| compound | space group | system | theory | net magnetic moment [μB/atom] |
|---|---|---|---|---|
| CoPd(100) slab | Pmmn, #59 | 9.2 Å film | LDA | 1.1 |
| Pt (platinum) | - | thin film exposing the (001) face, about 10 Å thick, with Ni for the outermost Pt | PBE | 0.6 |
| L12 Fe3Ga | Pm-3m | - | r²SCAN+rVV10 | 1.8 |
| MnSTe | Pca21, #29 | - | PBE | 0.4 |
| Fe2AsCl | P4mm | sheet, 2 layers | rev-vdW-DF2 | 1.2 |
| Ti3In | - | thin film exposing the (0001) face, about 7 Å thick, with Hf for the outermost In | PBEsol | 0.4 |
| CoAg(11-20) slab | R-3m, #166 | 5.3 Å film | PBEsol | 0.9 |
| hcp nickel(0001) slab | P63/mmc, #194 | 16.1 Å film | PBEsol | 0.7 |